Crystal & System & Method & Remark & Result \\
\hline
gas-phase reaction Si(CH3)3(OCH3) + SiH(NH2)3 → SiH(CH3)3 + Si(NH2)3(OCH3) & second reactant: a molecular model of a hydride on nitride; surface modeled: silicon nitride & transition-state theory with Eckart tunneling on ωB97M-V//ωB97X-D3(BJ) & not checked against measurements & log10 of the reaction probability per collision (100 °C, high-pressure limit) -22.0; log10 of the reaction probability per collision (200 °C, high-pressure limit) -18.9; log10 of the reaction probability per collision (300 °C, high-pressure limit) -16.8; log10 of the reaction probability per collision (400 °C, high-pressure limit) -15.4 \\
COS adsorbate on a bare m-HfO₂(1̄11) slab & intact molecule, surface coverage 0.76 nm^-2 & HSE06-D3//r2SCAN+rVV10 & not checked against measurements & adsorption energy (negative if bound) -1.58 eV \\
H/Ge(110) (H-capped everywhere but the reacting site) & band of the rock of SiH3 bonded to Si (2 modes per cell) at the reacting site after the step Si2H6(g) → Si2H5* + H* (at two bonded surface atoms (bare Ge and bare Ge)), simulation cell of 1.4 nm² & DFT-PBEsol & the product may have lower forms & harmonic wavenumber (intensity-weighted mean) 464 cm-1 \\
C(ads) as an atomic adsorbate on Si-terminated NiSi₂(111) & - & rev-vdW-DF2 & - & net Bader charge on the adsorbate -1.91 e; work function change on adsorption (one adsorbate per 1.15 nm²) 0.16 eV; highest harmonic wavenumber of the adsorbate 504 cm-1 \\
the reaction CH2C(CH)CH2* + O* → CH2C(C)CH2* + OH* on Ru(10-11) & - & r2SCAN+rVV10//rev-vdW-DF2 & the same calculation in rev-vdW-DF2 missed its lab check & activation barrier from the separately adsorbed reactants 1.32 eV \\
SiOCH, modeled as methylated amorphous SiO₂ with 2.8 Si-CH₃ and 1.4 OH per nm² & reaction O-H* + Ru(acac)3 → O-Ru(acac)2* + Hacac (Ru(acac)3 = tris(acetylacetonato)ruthenium) at a full inhibitor layer of (dimethylamino)trimethylsilane (bound by SiMe3(NMe2) + H* → SiC3H9* + C2H7N; 0.7 per nm²), at a gas pressure of 10 Pa, in a 1.45 nm² simulation cell & transition-state theory on HSE06-D3(BJ)//r2SCAN+rVV10 & not checked against measurements; an unconfirmed saddle; crowded by its periodic images; one patch of a glass that a learned potential made; the separated products may be too high; the slab may have a lower form; with estimated vibrations & log10 of the net rate per site in s⁻¹, ignoring competing reactions (150 °C) -13.7; log10 of the net rate per site in s⁻¹, ignoring competing reactions (250 °C) -11.3; log10 of the net rate per site in s⁻¹, ignoring competing reactions (350 °C) -10.0 \\
single Ti atom on freestanding graphene with an alternating N/O-substituted divacancy of 4 rim atoms & - & HSE06+rVV10 on r2SCAN+rVV10 geometries & not checked against measurements; leaving the opening costs more & barrier to pass through the sheet from where it lands 0.41 eV \\
the Σ29 (423)[11-2] symmetric tilt grain boundary in bcc Ta & - & DFT-r2SCAN & not checked against measurements & work of separation 4.45 J/m² \\